Calculated properties

[rev-vdW-DF2] MoOBr₃_ads → MoBr₃_ads + O_ads on silicon-terminated Mo₃Si(110) (remark: this method missed its lab check): ETS − EIS, with the adsorbed reactant as initial state = 0.84 eV
[optB88-vdW//rev-vdW-DF2] the reaction Ni(cyclo[CCHCHCHCH])(NO)* → Ni(NO)* + cyclo[CCHCHCHCH]* on Al/Ni-terminated NiAl(110) (remark: the same calculation in rev-vdW-DF2 missed its lab check; the barrier may be too low, as DFT didn't follow the whole path; DFT didn't follow the whole path): ETS − EIS, with the adsorbed reactant as initial state = 1.55 eV
[rev-vdW-DF2] MoCl₅_ads → MoCl₄_ads + Cl_ads on silicon-terminated Mo₅Si₃(110) (remark: this method missed its lab check; it probably has a faster way to split): ETS − EIS, with the adsorbed reactant as initial state = 0.13 eV, ETS relative to the gas-phase reactant = -3.78 eV
[optB88-vdW//rev-vdW-DF2] N loss from CH₂N* to give CH₂* and N* on the Si-terminated (101̄1) facet of hexagonal-phase MoSi₂ (remark: the same calculation in rev-vdW-DF2 missed its lab check): ETS − EIS, with the adsorbed reactant as initial state = 0.96 eV
[rev-vdW-DF2] the reaction SiN(C(CH3)(NCH(CH3)2))(CH(CH3)2)* → iPr-amd* + Si* on Co(0001), iPr-amd: N,N'-diisopropylacetamidinate (remark: this method missed its lab check; the barrier may be far too high, as the path may not begin at the reactant's lowest pose): ETS − EIS, with the adsorbed reactant as initial state = 0.54 eV
[RPBE//rev-vdW-DF2] dissociation of adsorbed SiCl₂ into adsorbed SiCl and Cl on the Ni/Si-terminated NiSi(111) surface: ETS − EIS, with the adsorbed reactant as initial state = 0.54 eV, ETS relative to the gas-phase reactant = -1.25 eV
[optB88-vdW//rev-vdW-DF2] NH₃(a) → NH₂(a) + H(a) on the Mo(110) surface with a preadsorbed oxygen density of 10.7 atoms/nm², A = 1.12 nm² (remark: the same calculation in rev-vdW-DF2 missed its lab check on clean surfaces' barriers; the layer has a lower arrangement that the search missed; the barrier may be too high, as the path starts above the reactants' lowest state): ETS − EIS, with the adsorbed reactant as initial state = 1.27 eV, coverage-induced shift of the transition-state energy from its clean-surface value, both relative to the gas phase = 0.18 eV
[RPBE//rev-vdW-DF2] the reaction cyclo[CH(SiCl)CHCHCHCH]* → (Cp)* + SiCl* on Si/Ti-terminated C54-TiSi2(131) (axes a < b < c) (remark: an earlier saddle may be higher; the top lies below the separated reactants or products): ETS − EIS, with the adsorbed reactant as initial state = -0.05 eV